[DFT (r2SCAN)] V2NiRh3 (space group Cmmm), (110) surface, Ni termination above Rh: WF = 4.5 eV
[DFT (r2SCAN)] Nb3Au (space group Pm-3n), (110) surface, ending in Nb over Nb and Nb: WF = 3.6 eV